| compound | symmetry | system | method | volume [Å³/atom] |
|---|---|---|---|---|
| monoclinic MoReSe₄ | No. 11 | - | PBE+D3(BJ) | 20.0 |
| InScO3 | P3m1 | - | WC | 11.6 |
| rhombohedral CoNi₃Si₄ | No. 146 | +2% equibiaxial strain in (0001) | DFT (PBE) | 11.5 |
| tetragonal O₆PbSrTi₂ | No. 99 | -1.5% axial strain in the [110] direction | PET-OMat-S (machine-learned potential) | 12.8 |